Calculations on an In atom (bonded to 6 O; 3.87 Å from the defect) at an O vacancy holding one H (charge +1; as H on metal; the missing O was bonded to 1 In and 2 Ga; nearest metals Ga at 1.9 Å, Ga at 2.5 Å, In at 2.6 Å, In at 2.9 Å and Ga at 3.6 Å) in amorphous indium-gallium oxide (2:1 In:Ga) with r2SCAN (remark: not checked against measurements; a learned potential made the glass; without the cell's charged background, about 0.2 eV higher per unit of positive charge; with the core hole its sign may differ) yield an initial-state In 1s core-level shift (CLS) from the mean In binding energy in the defect-free film of -0.26 eV and an initial-state chemical shift of the In 1s XPS binding energy from the same atom's defect-free value of -0.15 eV.

Calculations on an In atom (bonded to 6 O; 3.75 Å from the defect) at an O vacancy (charge +2; the missing O was bonded to 3 In; nearest metals In at 2.3 Å, In at 2.7 Å, In at 2.8 Å, Zn at 2.9 Å and Zn at 3.0 Å) in amorphous indium-zinc oxide (2:1 In:Zn) with r2SCAN (remark: not checked against measurements; a learned potential made the glass; includes a lasting rearrangement of the glass; without the cell's charged background, about 0.2 eV higher per unit of positive charge; with the core hole its sign may differ) yield an initial-state In 1s core-level shift (CLS) from the mean In binding energy in the defect-free film of -0.20 eV and an initial-state chemical shift of the In 1s XPS binding energy from the same atom's defect-free value of 0.14 eV.